Q: What does HSE06 on r2SCAN geometries give for an H atom (neighbours In at 1.91 Å (which has 5 O), In at 2.02 Å (5 O), Zn at 2.18 Å (4 O); nearest O at 2.42 and 2.54 Å) at interstitial H (charge -1; as H on metal; nearest metals In at 1.9 Å, In at 2.0 Å, Zn at 2.2 Å, Ga at 3.2 Å and Zn at 3.3 Å) in amorphous InGaZnO4 of low density (5.53 g/cm³) (remark: such values missed their lab check, which had only other elements; a learned potential made the glass; usually not the lowest form at this charge; the sign means little, as η is near 1)?
A: The ²H QCC (C_Q) is 0.033 MHz and the quadrupolar asymmetry is 0.90.